## first transition state in the aqueous cleavage of the Al-N bond of Al(OH)2(H2O)-NHAl(OH)2(H2O) (a cluster model of AlN) by HF2⁻ with NH4⁺, 3 further explicit waters, etchant at 1 mol/L, its parts already together, a path on which the metal first binds the new group; at this point: Al-F forms and H transfer
ωB97M-V/SMD//B3LYP-D4 results
Al-N Wiberg bond order (bond to the leaving group): 0.49
intrinsic atomic orbital charge on the central Al: 1.57 e
intrinsic atomic orbital charge on the leaving N: -1.05 e
Al-F Wiberg bond order (forming bond): 0.11

## aqueous [Al(OH)3-NH2]⁻, bond at the dash intact, prior to any attack
ωB97M-V/SMD//B3LYP-D4 results
remark: continuum solvation is poor at so high a charge
Al-N Wiberg bond order (bond to the leaving group): 0.68
intrinsic atomic orbital charge on the central Al: 1.45 e
intrinsic atomic orbital charge on the leaving N: -1.14 e
HOMO energy: -8.780 eV
LUMO energy (may be a diffuse state): 0.698 eV

## intermediate in the aqueous cleavage of the Al-N bond of Al(OH)2(H2O)-NHAl(OH)2(H2O) (a cluster model of AlN) by HF with H3O⁺, 3 further explicit waters, etchant at 1 mol/L, its parts already together, a path on which the metal first binds the new group; at this point: with the bond whole and a new group other than water on the metal
ωB97M-V/SMD//B3LYP-D4 results
Al-N Wiberg bond order (bond to the leaving group): 0.42
intrinsic atomic orbital charge on the central Al: 1.50 e
intrinsic atomic orbital charge on the leaving N: -1.04 e
Al-F Wiberg bond order (new bond): 0.49

## first transition state (TS1) for HF2⁻ attack on Al(OH)2(H2O)-NHAl(OH)2(H2O) (a cluster representing AlN) leading to Al–N bond rupture in water, 3 further explicit waters, etchant at 1 mol/L, a path on which the metal first binds the new group; at this point: Al-F forms
ωB97M-V/SMD//B3LYP-D4 results
Al-N Wiberg bond order (bond to the leaving group): 0.46
intrinsic atomic orbital charge on the central Al: 1.52 e
intrinsic atomic orbital charge on the leaving N: -1.06 e
Al-F Wiberg bond order (forming bond): 0.13

## first transition state in the aqueous cleavage of the Al-N bond of Al(OH)2(H2O)-NHAl(OH)2(H2O) (a cluster model of AlN) by HO2⁻ (keeping its O-O bond), 3 further explicit waters, etchant at 1 mol/L, a path on which the metal first binds the new group; at this point: Al-O forms and 2 H transfers
ωB97M-V/SMD//B3LYP-D4 results
Al-N Wiberg bond order (bond to the leaving group): 0.40
intrinsic atomic orbital charge on the central Al: 1.44 e
intrinsic atomic orbital charge on the leaving N: -1.05 e
Al-O Wiberg bond order (forming bond): 0.38

## second saddle point on the path by which F⁻ cleaves the Al–N bond of the AlN model compound Al(OH)2(H2O)-NHAl(OH)2(H2O) in water, 3 further explicit waters, etchant at 1 mol/L, a path on which the metal first binds the new group; at this point: Al-N breaks
ωB97M-V/SMD//B3LYP-D4 results
Al-N Wiberg bond order (bond to the leaving group): 0.13
intrinsic atomic orbital charge on the central Al: 1.51 e
intrinsic atomic orbital charge on the leaving N: -1.07 e

## second intermediate in the aqueous cleavage of the Al-N bond of Al(OH)2(H2O)-NHAl(OH)2(H2O) (a cluster model of AlN) by H2O2 (keeping its O-O bond), 3 further explicit waters, etchant at 1 mol/L, a path on which the metal first binds the new group; at this point: with the bond whole and a new group other than water on the metal
ωB97M-V/SMD//B3LYP-D4 results
Al-N Wiberg bond order (bond to the leaving group): 0.47
intrinsic atomic orbital charge on the central Al: 1.48 e
intrinsic atomic orbital charge on the leaving N: -1.05 e

## the first intermediate in the aqueous cleavage of the Al-N bond of Al(OH)2(H2O)-NHAl(OH)2(H2O) (a cluster model of AlN) by HF2⁻, 3 further explicit waters, etchant at 1 mol/L, a path on which the metal first binds the new group; at this point: with the bond whole and a new group other than water on the metal
ωB97M-V/SMD//B3LYP-D4 results
Al-N Wiberg bond order (bond to the leaving group): 0.47
intrinsic atomic orbital charge on the central Al: 1.59 e
intrinsic atomic orbital charge on the leaving N: -1.06 e
Al-F Wiberg bond order (new bond): 0.57